Simulation summary

[LAK on r2SCAN geometries] amorphous In-Ga oxide (In:Ga = 1:5), O atom (bonded to 2 Ga at 1.77 to 1.79 Å), defect-free, quenched sample 4 (remark: such values missed their lab check; a learned potential made the glass): oxygen-17 quadrupolar coupling C_Q = 4.80 MHz
[HISS] cuprite (Cu₂O), interstitial H atom, net spin 0 μB at charge +1 and 1 μB at charge 0, in a metastable form at charge 0 (remark: one vibration describes it poorly; from an extrapolated curve; such values missed their lab check): HR factor, q = 0, starting at the q = +1 geometry = 70
[DFT-r2SCAN] a-InZnO (In:Zn = 1:1), Zn atom (bonded to 4 O; 3.39 Å from the defect) at an O vacancy with one H 3.6 Å away (charge -1; as H on metal; the missing O was bonded to 1 In and 3 Zn; the metals nearest to the vacant site are In at 2.0 Å, Zn at 2.1 Å, In at 2.4 Å, In at 2.6 Å and Zn at 3.1 Å) (remark: not checked against measurements; a learned potential made the glass; it may ionize in a larger cell; metals trap two of the electrons, and in HSE06 such forms are almost never as stable as charge +1; without the cell's charged background, about 0.2 eV higher per unit of positive charge; with the core hole its sign may differ): initial-state contribution to the Zn 1s binding energy shift from the average over Zn atoms in the defect-free film = 0.18 eV, initial-state Zn 1s core-level binding energy shift relative to the same atom in the defect-free structure = 0.02 eV
[r2SCAN+rVV10 on rescaled r2SCAN geometries] TaB2 (space group P6/mmm), Cl trapped at a vacancy of Ta, Cl next to 10 B and 2 Ta, including the vacancy's formation, Cl taken from Cl2 gas, removed Ta referred to the pure element (remark: not checked against measurements; the real crystal is probably full of vacancies, unlike this ideal one): solution energy E_sol excluding zero-point energy = 6.76 eV, impurity solution energy after r2SCAN zero-point correction = 6.80 eV